Simulation summary

## ZnTe (F-43m), Gd on Zn's site
HSE06 results
remark: this method missed its lab check on levels
emission bandwidth at 300 K for hole capture by a center of charge 0: 0.30 eV

## 2L GaS in the parallel AbbA BccB structure, 4 GPa out-of-plane compression, bottom-to-top site notation, anions capitalized
LDA results
remark: not checked against measurements
interlayer distance between facing atomic planes: 2.615 angstrom
potential step ΔV (upper minus lower vacuum): -49.9 mV
frequency of the shearing vibration between rigid layers: 30.5 cm^-1
wavenumber of the rigid-layer breathing mode: 54.5 cm^-1
avg. ESP at upper-layer atoms minus avg. ESP at lower-layer atoms: -50.9 mV